{"formula": "CdTl₂Te₂", "sg": "No. 36", "xc": "r2SCAN+rVV10", "lowest optical vibration at Γ [cm⁻¹]": 26, "highest vibration at Γ, with the longitudinal shift [cm⁻¹]": 151}
{"formula": "NbCuO₃", "sg": "No. 161", "xc": "DFT-r2SCAN", "density [g/cm³]": 6.12, "energy above competing phases [meV/atom]": 75, "cohesive energy [eV/atom]": 5.85}